Calculated properties

LAK on r2SCAN geometries predicts that an H atom (neighbours Zn at 1.66 Å (which has 4 O); nearest O at 1.96 and 2.36 Å) with the most spin in its sphere at interstitial H (charge 0; as H on metal; nearest metals Zn at 1.7 Å, Ga at 2.4 Å, In at 2.7 Å, Zn at 2.8 Å and Ga at 2.9 Å) in InGaZnO<sub>4</sub> (amorphous) (remark: a learned potential made the glass; the structure isn't a minimum in HSE06; this form is never the stable one in HSE06) has an isotropic ¹H hyperfine coupling of 804 MHz, a principal ¹H hyperfine value (smallest in size) of 801 MHz, a principal ¹H hyperfine value (middle in size) of 803 MHz and a principal ¹H hyperfine value (largest in size) of 806 MHz. LAK on r2SCAN geometries predicts that an H atom (neighbours Ga at 1.57 Å (which has 3 O); nearest O at 2.26 and 2.42 Å) at an O vacancy holding one H (charge 0; as H on metal; the missing O was bonded to 2 Ga and 1 Zn; nearest metals Ga at 1.7 Å, Ga at 1.8 Å, Zn at 2.4 Å, Ga at 2.9 Å and Ga at 3.1 Å) in amorphous Ga-Zn mixed oxide with a molar Ga-to-Zn ratio of 5:1 (remark: not checked against measurements; a learned potential made the glass; this form is never the stable one in HSE06) has an isotropic ¹H hyperfine coupling of 3.1 MHz, a principal ¹H hyperfine value (smallest in size) of 1.2 MHz, a principal ¹H hyperfine value (middle in size) of 1.7 MHz and a principal ¹H hyperfine value (largest in size) of 6.4 MHz.